First-principles data

Crystal  System  Functional  Remark  Bader charge of the attacked Ge [e]  Bader charge of the leaving Se [e]  Bader charge of the molecule's O [e]  Bader charge of the transferred H [e]
amorphous GeSe2  reaction Ge-Se + H2O → Ge-OH + H-Se of one molecule with one Ge-Se bond, at one 2.39 Å bond picked as typical, with the attacked Ge bonded to 4 Se, and the leaving Se to 2 Ge at an angle of 78° to the bond, in the product  r²SCAN+rVV10  a learned potential made the glass  1.35  -0.18  -1.24  -0.04